Simulation summary

formula & system & theory & remark & ⁷¹Ga NMR quadrupolar coupling parameter C_Q [MHz] \\
\hline
a-InGaZnO$_{4}$ (cooling rate 3 K/ps) & Ga atom (bonded to 4 O; 2.61 Å from the defect) at an O vacancy (charge 0; the missing O was bonded to 2 Ga and 1 Zn; nearest metals Zn at 1.4 Å, Ga at 1.6 Å, Ga at 2.6 Å, Ga at 3.2 Å and Zn at 3.5 Å) & HSE06 on r2SCAN geometries & such values missed their lab check; a learned potential made the glass & 25.8 \\
Ga$_{2}$O$_{3}$ (amorphous) & Ga atom (bonded to 4 O; 2.90 Å from the defect) at an O vacancy holding two H (charge +2; as one H on metal and a hydroxyl; the missing O was bonded to 3 Ga; nearest metals Ga at 1.8 Å, Ga at 1.9 Å, Ga at 2.2 Å, Ga at 2.8 Å and Ga at 2.9 Å) & LAK on r2SCAN geometries & such values missed their lab check; a learned potential made the glass & 26.8 \\